Computed values

crystal	space group	case	theory	result
Al$_5$N$_2$PSbAs	Cm, No. 8	-	PBEsol	volume per atom 16.4 A^3/atom
Si$_2$CN$_4$	Aea2, No. 41	under biaxial strain of +0.5% in the (001) plane	r²SCAN	lowest optical-branch frequency at the BZ center (negative for an imaginary mode) 108.8 cm-1; mean clamped-ion dielectric constant 3.346; directionally averaged long-wavelength refractive index 1.829
chalcopyrite CdGeAs2	I-42d	-1.5% uniaxial strain along [110]	PBEsol	lowest optical-branch frequency at the BZ center (negative for an imaginary mode) 40.79 cm-1
K$_4$H$_2$ClBr	P2/m, No. 10	external pressure of 6 GPa	r²SCAN	calculated band gap 4.70 eV
RbCl$_2$F	P4/mmm, No. 123	-0.5% [100] uniaxial strain	PET-MAD-S 1.6 (machine-learned potential)	lowest optical-branch frequency at the BZ center (negative for an imaginary mode) 64.64 cm-1
Sr$_2$PtO$_4$	Imma, No. 74	lattice fixed to that of Ca$_2$PtO$_4$	HSE06	calculated direct gap E$_g$,dir 3.050 eV
InZrAg	P63/mmc	on the lattice of MgZrAg	HSE06	calculated band gap 0.00 eV
Sr$_2$CuGe	R3m, No. 160	-	PBEsol	bulk modulus B 24 GPa
V$_3$Mn	Cmmm, No. 65	-	PBEsol	volume per atom 12.2 A^3/atom
ErMnFe$_4$	F$\bar{4}$3m, No. 216	-	PBEsol	volume per atom 13.1 A^3/atom
PtAg3	P63/mmc	-	TASK	mean density of states in a window of roughly ±0.2 eV centred on E$_F$ 0.251 states/eV per atom
MgCdSSe	Pmc2$_1$, No. 26	-	SCAN+rVV10	calculated direct gap E$_g$,dir 2.323 eV